Simulation summary

Within r²SCAN, TcC [P-6m2] is found to have a total magnetic moment per atom of 0.00 μB/atom.
Within r²SCAN, NaW3O8 [Pmma] is found to have a total magnetic moment per atom of 0.00 μB/atom.
Within r²SCAN+U, YCu2O4 [C2/c] is found to have a total magnetic moment per atom of 0.00 μB/atom.
Ag2Mg2CdSe4 [R-3m] was studied in r²SCAN+rVV10, where its total magnetic moment per atom equals 0.00 μB/atom.
Ga2GeTe [I-42d] was studied in r²SCAN+rVV10, where its total magnetic moment per atom equals 0.00 μB/atom.
GeOsS [P212121] was studied in r²SCAN+rVV10, where its total magnetic moment per atom equals 0.00 μB/atom.
Within r²SCAN+rVV10, Mo2C8O2NCl4 [Cmmm] (remark: the magnetic order is undecided) is found to have a total magnetic moment per atom of 0.02 μB/atom.
Ba3PbMn3O10 [Cmc21] was studied in r²SCAN, where its total magnetic moment per atom equals 0.00 μB/atom.